Calculated properties

Pb5Se4Te [R-3m], (11-20)-oriented surface, 8.7 Å thick; r²SCAN; electron affinity (EA): 3.64 eV
SnGeSe4 [P2/m], two-dimensional structure, 4-layer; PBE+D3(BJ); cleavage energy E_cl: 0.39 J m-2